DFT results

Compound; Symmetry; Case; Functional; Remark; Result; measured
Y2AuAg3; P4mm, no. 99; -; DFT (r2SCAN); -; DOS within ~0.2 eV of EF 0.367 states/eV per atom; -
chalcopyrite copper gallium diselenide; -; (110)-plane biaxial strain: +0.8%; DFT (PBEsol); doubtful: the gap is so narrow that the bands may be crossed or inverted; computed lowest direct bandgap 0.077 eV; unstrained CuGaSe2 (chalcopyrite, I-42d): band gap = 1.65 eV
La3NbO7; Cmcm, no. 63; +0.8% [010] uniaxial strain; DFT (r2SCAN); -; "energy difference ΔE with respect to the unstrained lattice 0.310 meV per atom; uniaxial tensile stress (negative in compression) 1.101 GPa"; -
Au7Ni2; P-31m; -1.5% uniaxial strain along [1-100]; HSEsol+SOC; -; computed energy band gap 0.00 eV; -